Mg8Ga16Si7CAs32 in I-42m, (110) surface by r2SCAN (remark: may be polar) -> surface energy 0.70 J/m2
InNb3O9 in P21 by r2SCAN -> density 5.66 g/cm^3, energy above the lowest-energy combination of other phases 58 meV/atom, atomisation energy per atom 6.29 eV per atom
Mn11Si8 in Pnma, No. 62 by r2SCAN -> shear modulus 92 GPa, modulus of elasticity 226 GPa
Ca7CuZn24O32 in P1, No. 1 by B3LYP (remark: the magnetic order is undecided) -> total magnetic moment per atom 0.02 Bohr magnetons per atom